Simulation summary

triclinic CuMnO₂ (#2), uniaxially strained by -2% along [100]
functional: PBEsol+DMFT
largest lasting moment of a d shell in the paramagnet: 3.903 μB
largest instantaneous moment of a d shell: 3.981 μB

bcc Fe, -2.4% axial strain along [111] at fixed cross-section
functional: PBEsol+DMFT
largest lasting moment of a d shell in the paramagnet: 1.563 μB
largest instantaneous moment of a d shell: 2.232 μB

cubic Cu₆GeO₈ (#225), under an applied pressure of 6 GPa
functional: PBEsol+DMFT
largest lasting moment of a d shell in the paramagnet: 0.785 μB
largest instantaneous moment of a d shell: 0.918 μB

rhombohedral MnPdS₂ (#166)
functional: PBEsol+DMFT
largest lasting moment of a d shell in the paramagnet: 2.070 μB
largest instantaneous moment of a d shell: 2.607 μB

orthorhombic Fe₅CoGa₂ (#55), uniaxially strained by -1.5% along [100]
functional: PBEsol+DMFT
largest lasting moment of a d shell in the paramagnet: 1.896 μB
largest instantaneous moment of a d shell: 2.362 μB

hexagonal ZrNiGa (#189)
functional: PBEsol+DMFT
largest lasting moment of a d shell in the paramagnet: 0.052 μB
largest instantaneous moment of a d shell: 1.049 μB
mass enhancement of the quasiparticles: 1.103

orthorhombic Pb₂FeTaO₆ (#25), uniaxially strained by +1% along [001]
functional: PBEsol+DMFT
remark: not the ground state
largest lasting moment of a d shell in the paramagnet: 4.676 μB
largest instantaneous moment of a d shell: 4.706 μB

monoclinic HfTi₂N₃ (#11)
functional: PBEsol+DMFT
largest lasting moment of a d shell in the paramagnet: 0.123 μB
largest instantaneous moment of a d shell: 1.450 μB
mass enhancement of the quasiparticles: 1.172

rhombohedral Mn₂MoN (#160)
functional: PBEsol+DMFT
largest lasting moment of a d shell in the paramagnet: 1.266 μB
largest instantaneous moment of a d shell: 2.374 μB
mass enhancement of the quasiparticles: 2.136

orthorhombic MnFe₃N₄ (#42)
functional: PBEsol+DMFT
largest lasting moment of a d shell in the paramagnet: 0.893 μB
largest instantaneous moment of a d shell: 2.131 μB
mass enhancement of the quasiparticles: 1.715

tetragonal CaNiO₂ (#123)
functional: PBEsol+DMFT
largest lasting moment of a d shell in the paramagnet: 1.760 μB
largest instantaneous moment of a d shell: 1.834 μB

orthorhombic Cr₃Au₅ (#65), under an applied pressure of 4 GPa
functional: PBEsol+DMFT
remark: not the ground state
largest lasting moment of a d shell in the paramagnet: 4.383 μB
largest instantaneous moment of a d shell: 4.460 μB